Simulation summary

Ca2MgCu3 in R-3m by r2SCAN => minimum magnesium–copper bond distance d_min 2.71 Å, minimum calcium–copper bond distance d_min 3.19 Å
YRuGeSi in P21/m by r2SCAN => plasma energy 3.73 eV, Fermi velocity vF (rms) 5.31 ×10⁵ m/s, electrical resistivity times electron MFP 21.1 ×10⁻¹⁶ Ω m², lowest plasma frequency ωp 2.90 eV, maximum plasma frequency 4.14 eV, ρ × λ (best axis) 17.9 ×10⁻¹⁶ Ω m²